Formula, Symmetry, Case, Theory, Remark, Result
gaseous SiMe2(NEtMe), -, name: (ethylmethylamido)dimethylsilicon, binary-encounter-Bethe (BEB) theory on Hartree-Fock orbitals with an ωB97M-V threshold, not checked against measurements, "electron-impact ionization rate coefficient (Maxwellian electrons, kT = 2 eV) 1.1e-15 m³/s; electron-impact ionization rate coefficient (Maxwellian electrons, kT = 3 eV) 5.6e-15 m³/s; electron-impact ionization rate coefficient (Maxwellian electrons, kT = 5 eV) 2.9e-14 m³/s; electron-impact ionization rate coefficient (Maxwellian electrons, kT = 10 eV) 1.4e-13 m³/s"
fcc Cu(111) / ≈5 Å melt-quenched a-TaN / fcc Cu(111), -, "minimum energy among 3 small samples, stack listed from the bottom, parallel close-packed rows, electrodes aligned with each other", r²SCAN, this method missed its lab check; a learned potential made the glass; the film has reacted with the leads, rigid work of separation (at the weakest rigid cut) 2.69 J/m²; relaxed work of separation (at the weakest rigid cut) 1.68 J/m²; rigid work of separation (between the lower Cu and the TaN) 3.32 J/m²; rigid work of separation (between the TaN and the upper Cu) 2.69 J/m²
HCl-mediated Si–O bond scission in the SiO₂ model cluster Si(OSiH₃)(OH)₂-OSiH₃ in water, -, "3 additional explicit water molecules, 1 M preassociated etchant, associative pathway", PBE0-D3(BJ)/SMD//B3LYP-D4, "this method missed its lab check; in ωB97M-V/SMD it lies below a neighboring minimum, so is no barrier from that side", "Gibbs energy of the first transition state relative to the separated reactants (Si-Cl forms and 2 H transfers, 25 °C) 82.7 kJ/mol"
the aqueous cleavage of the Si-O bond of Si(OSiH3)(OH)2-OSiH3 (a cluster model of SiO2) by H3PO4, -, "3 further explicit waters, etchant at 1 mol/L, associative path", PBE0-D3(BJ)/SMD//B3LYP-D4, "this method missed its lab check; in ωB97M-V/SMD it lies below a neighboring minimum, so is no barrier from that side", "Gibbs energy of the first transition state relative to the separated reactants (Si-O forms and H transfer, 25 °C) 53.6 kJ/mol; Gibbs energy of the third transition state relative to the separated reactants (Si-O breaks, 25 °C) 56.4 kJ/mol"
an O vacancy with added H near the interface of amorphous HfO2 on amorphous InGa3Zn2O8, -, 2.5 Å into the amorphous InGa3Zn2O8 from interface 1, HISS, one site in one model; includes a wider rearrangement of the stack; a lower structure may be missing; the passivant doesn't stay bonded at the defect; not checked against measurements, passivation reaction energy (negative if exothermic) exchanging atoms with H2 molecules (Fermi level at mid-gap of amorphous InGa3Zn2O8) -2.63 eV
amorphous In-Ga-Zn-O (In:Ga:Zn = 4:2:3), -, "O atom (bonded to 2 In and 2 Ga; 2.98 Å from the defect) at an O vacancy holding one H (charge +1; as H on metal; the missing O was bonded to 3 In and 1 Zn; nearest metals In at 2.1 Å, In at 2.3 Å, Zn at 2.3 Å, In at 2.4 Å and Zn at 3.2 Å)", LAK on r2SCAN geometries, such values missed their lab check; a learned potential made the glass, quadrupole coupling C_Q of ¹⁷O 2.93 MHz
Si-terminated NbSi₂(101̄2) with one Nb atom 3.3 Å below the surface replaced by B, -, B does not stay on-site when relaxed, BEEF-vdW on rescaled rev-vdW-DF2 geometries, "the same calculation in rev-vdW-DF2 missed its lab check on pure metals; metastable, as the impurity lies lower away from the site; reference state: metastable, as the impurity lies lower away from the site", "segregation energy (from the like site 4.1 Å deep, negative if this site is favored) -1.00 eV"
aqueous oxidation of the Si-Si bond of Si(SiH3)F2-SiH3 (a cluster model of silicon) by peracetic acid with HF, -, "microsolvated by 3 additional waters, 1 M etchant with its components preassociated, oxidation via a stepwise route", LC-ωPBE-D3(BJ)/SMD//B3LYP-D4, this method missed its lab check, "Gibbs energy of the reactant complex relative to the separated reactants (25 °C) 19.3 kJ/mol; Gibbs energy of the first transition state relative to the separated reactants (Si-O forms and H transfer, 25 °C) 34.4 kJ/mol; Gibbs energy of the intermediate relative to the separated reactants (adduct, 25 °C) 35.7 kJ/mol; Gibbs energy of the second transition state relative to the separated reactants (Si-O forms, Si-Si breaks, O-O breaks and H transfer, 25 °C) 71.5 kJ/mol; Gibbs energy of the product complex relative to the separated reactants (25 °C) -531.4 kJ/mol"
amorphous In-Ga-Zn oxide (In:Ga:Zn = 4:1:1), -, "In atom (bonded to 5 O; 3.47 Å from the defect) at interstitial H (charge +1; as a hydroxyl; nearest metals Ga at 2.4 Å, In at 2.6 Å, In at 2.6 Å, In at 2.9 Å and Ga at 3.2 Å)", HSE06 on r2SCAN geometries, "such values missed their lab check, which had only other elements; a learned potential made the glass", quadrupole coupling C_Q of ¹¹⁵In 55 MHz
the reaction CH3CH2CHC* → CH3CHCHC* + H* on Al/Rh-terminated RhAl(110), -, -, rev-vdW-DF2, not checked against measurements, reaction energy (each species adsorbed separately) 0.13 eV
TiCl₄* + AlH₃* -> AlH₃Cl* + TiCl₃* on γ-TiAl(110) with Al termination, -, -, harmonic transition-state theory on RPBE//rev-vdW-DF2, a bond is so stretched that an adsorbate may be little more than its pieces; may include the slab's own magnetism, "log10 of the backward rate constant in s⁻¹ (300 °C, per site at unit coverages) 4.3"
"F-covered diamond(100) at 11.9 F atoms/nm², starting from the clean (2×1) symmetric-dimer surface", -, 1.01 nm² slab cell, r2SCAN+rVV10, r2SCAN+rVV10's magnetism here may be an artefact; this method missed its lab check on level shifts, shift of the vacuum level from the unmodified surface (against the potential deep in the slab) 1.29 eV
intermediate in the aqueous cleavage of the Si-Si bond of SiH2(SiH3)-SiH3 (a cluster model of silicon) by water (helped by F⁻), -, "3 further explicit waters, etchant at 1 mol/L, direct path with no adduct; at this point: with the bond broken and a new group on the center", ωB97M-V/SMD//B3LYP-D4, -, Si-Si Wiberg bond order (bond to the leaving group) 0.03; intrinsic atomic orbital charge on the central Si 0.84 e; intrinsic atomic orbital charge on the leaving Si -0.24 e; Si-O Wiberg bond order (new bond) 0.75
amorphous InGaZnO4 of low density (5.53 g/cm³), -, "Ga atom (bonded to 4 O; to 5 O without the defect; 2.24 Å from the defect) at an O vacancy (charge +2; the missing O was bonded to 2 Ga and 3 Zn; nearest metals Zn at 2.1 Å, Ga at 2.2 Å, Zn at 2.4 Å, Zn at 2.4 Å and Ga at 2.8 Å)", r²SCAN, such values missed their lab check; a learned potential made the glass; includes a lasting rearrangement of the glass, quadrupole coupling C_Q of ⁷¹Ga -17.3 MHz; field-gradient asymmetry η 0.69
gas-phase reaction BMe2Et → BMeEt + Me, -, -, r2SCAN-D4//PBE0-D3(BJ), not checked against measurements, bond dissociation enthalpy at 298 K 400.3 kJ/mol
amorphous Ga-Zn oxide (Ga:Zn = 1:1), -, "Ga atom (bonded to 4 O at 1.81 to 1.89 Å) (the lower in coupling of 2 such), defect-free, quenched sample 1", HSE06 on r2SCAN geometries, such values missed their lab check; a learned potential made the glass, quadrupole coupling C_Q of ⁷¹Ga 12.4 MHz
β-Ga2O3, C2/m, "Mg on Ga's site, charge +1, spin 1, on the Ga site with 6 O at a mean 2.00 Å, about C1 symmetry, nucleus: Ga with 4 O at 1.81 to 1.90 Å, 3.34 Å from the atom with the most spin", DD-PBE0 on HSE06 geometries, "the sign means little, as η is near 1", quadrupole coupling eQVzz/h of ⁶⁹Ga -28.4 MHz
CaSiZn, P6₃/mmc, r²SCAN geometry, HSE06, "its Fermi surface is small, so slight doping could change this greatly", "product ρλ of resistivity and mean free path (constant mean free path, along a) 182 ×10⁻¹⁶ Ω m²; product ρλ of resistivity and mean free path (constant mean free path, along c) 177 ×10⁻¹⁶ Ω m²; product ρλ of resistivity and mean free path (constant mean free path, from the conductivity's mean over directions) 180 ×10⁻¹⁶ Ω m²"
gas-phase abstraction reaction of GeCl₂ with SiH₃ to give GeCl and SiH₃Cl, -, -, r2SCAN-D4//ωB97X-D3(BJ), -, reaction enthalpy at 298 K -34.6 kJ/mol
hydroxylated m-ZrO₂(1̄11) slab with 4.5 bridge-bonded OH per nm² of surface, -, "surface Zr atom (bonded to 6 O, and to O of the adsorbate; 1.6 Å below the adsorbate-free surface's top heavy atom; one of 2 alike) beside intact adsorbed acetylacetone (enol), at a coverage of 0.75/nm²", r2SCAN on r2SCAN+rVV10 geometries, "at best metastable, as a reacted form is lower; a bond of the surface opens", "Bader charge of Zr (ground state) 2.65 e; Bader charge of Zr (with the core hole, counting its charge) 2.70 e; range of the initial-state Zr 3d5/2 shifts over the like atoms (highest less lowest) 0.31 eV"
Al(CH₃CH(CH₂)CH₃)Cl* decomposition to Al(CH₃CH(CH₂)CH₃)* + Cl* on the aluminum-terminated (100) surface of RuAl, -, -, r2SCAN+rVV10//rev-vdW-DF2, the same calculation in rev-vdW-DF2 missed its lab check, activation barrier from the adsorbed reactant 0.68 eV
Al–F bond-breaking reaction of AlF₂(H₂O)₃-F with HF in water, -, "explicit solvation by 3 further H2O, 1 mol dm⁻³ etchant, mechanism in which the metal first coordinates the new ligand", DLPNO-CCSD(T)/CBS//B3LYP-D4 plus ωB97M-V/SMD solvation, this method missed its lab check; the change with temperature is unreliable; ωB97M-V's barriers on metals are below measured ones, "log10 of the Eyring rate per bond in s⁻¹ (80 °C, 1 mol/L of etchant) 7.4"
single gas-phase pair of neutral Ti and Ba atoms, -, "lowest state found, E(AB) − E(A) − E(B)", scalar-relativistic PBE0, not checked against measurements, interaction energy (1.3 Å apart) 52.12 eV; interaction energy (1.4 Å apart) 34.93 eV; interaction energy (1.5 Å apart) 23.39 eV; interaction energy (1.6 Å apart) 15.53 eV; interaction energy (1.8 Å apart) 6.568 eV; interaction energy (2 Å apart) 2.521 eV
halite-type GaN with ytterbium replacing 4.17% of the host cations, -, "σ = 0, single SQS configuration, Ga₄₆Yb₂N₄₈", LDA, not checked against measurements, lattice constant a 4.212 Å
(2×1)-reconstructed Ge(100) surface with each dimer capped by one OH and one H and all OH on the same side of the row, -, "band of the O-H stretch of OH bonded to Ge (one mode per cell) at the reacting site after the step O-H* + Hf(NEtMe)4 → O-Hf(NEtMe)3* + HNEtMe, 1.3 nm² per periodic cell", rev-vdW-DF2, not checked against measurements; the product may have lower forms, "infrared intensity (per cell, field normal to the surface) 3.7 km/mol"
anatase (TiO₂)_8 containing 2 substitutional Zr at Ti positions, -, "model: one quasi-random cell, geometry: stress-free, space group: P1̄, axes: ideal anatase with a ≤ b, single domain, 0 K, fixed strain", r2SCAN+rVV10 with PBEsol's Born charges and ε∞, this method missed its lab check, lowest principal static permittivity 23.1; middle principal static permittivity 50.1; highest principal static permittivity 79.2
wurtzite Zn0.67Mg0.33O with Li on 8.33% of the cation sites and compensating vacancies on 4.17% of the O sites, -, "stress-free, one quasi-random Zn28Mg16Li4O46 cell, single domain", HSE06, not checked against measurements, elastic constant C11 180 GPa; elastic constant C12 97 GPa; elastic constant C13 85 GPa; elastic constant C33 166 GPa; elastic constant C44 42 GPa
bond scission in a free MoCl(CO)₂ molecule to form MoCl(CO) and CO, -, -, ωB97M-V//ωB97X-D3(BJ), not checked against measurements; a ground state's spin is unsure, bond dissociation energy at 0 K 1.16 eV
the reaction SiHF3* → SiHF2* + F* on Si-terminated tetragonal WSi2(112), -, -, RPBE//rev-vdW-DF2, -, activation barrier from the adsorbed reactant 1.05 eV; energy of the transition state relative to the gas-phase reactant 1.15 eV
"Ru (0001), bare", -, "bis(cyclopentadienyl)ruthenium adsorbed on a full inhibitor layer of acetic acid (bound by AcOH → C2H3O2* + ½ H2; 7.6 per nm²), in-plane cell area 1.57 nm²", optB88-vdW//r2SCAN+rVV10, not checked against measurements, molecular adsorption energy (negative if bound) -0.47 eV
"(0001)-oriented α-Al₂O₃ with a hydroxylated surface, 15.3 bridge-bonded OH per nm²", -, "reaction O-H* + O-SiH2Cl* → (O)2SiH2* + HCl (later ligand exchange; following O-H* + SiH2Cl2 → O-SiH2Cl* + HCl; the grafted Si is bonded to one O of the surface), in-plane supercell area 1.37 nm²", transition-state theory on r2SCAN+rVV10, this method missed its lab check on barriers; the products lie above the transition state, log10 of the rate constant of crossing the barrier in s⁻¹ (100 °C) 5.6; log10 of the rate constant of crossing the barrier in s⁻¹ (200 °C) 7.0; log10 of the rate constant of crossing the barrier in s⁻¹ (300 °C) 7.9; log10 of the rate constant of crossing the barrier in s⁻¹ (400 °C) 8.5
amorphous In-Ga-Zn-O (In:Ga:Zn = 10:1:1), -, "In atom (bonded to 6 O; 2.75 Å from the defect) at interstitial H (charge -1; as a hydroxyl; nearest metals Ga at 2.4 Å, In at 2.4 Å, Zn at 2.6 Å, In at 2.8 Å and In at 3.1 Å)", LAK on r2SCAN geometries, "such values missed their lab check, which had only other elements; a learned potential made the glass; metals trap two of the electrons, and in HSE06 such forms are almost never as stable as charge +1; includes a lasting rearrangement of the glass", quadrupole coupling C_Q of ¹¹⁵In 248 MHz